compound	symmetry	case	theory	cell volume per atom [A^3/atom]
Pd3Sc2Y	P4/mmm	under 2.5 GPa	r²SCAN	18.6
IrO4W	Cmmm	-	PBEsol	11.0
AsNi5V	P4/mmm	-	SevenNet-0 (machine-learned potential)	12.3
Al3AuPr	I4mm	-	PET-OMat-S (machine-learned potential)	20.7